Computed values

methylated amorphous SiO2 (a model of SiOCH), with 2.8 Si-CH3 and 1.4 OH per nm², tetraisopropoxohafnium adsorbed, 1.45 nm² cell by optB88-vdW//r2SCAN+rVV10 (remark: not checked against measurements; one patch of a glass that a learned potential made; the slab may have a lower form) => molecular E_ads, negative for exothermic adsorption -1.68 eV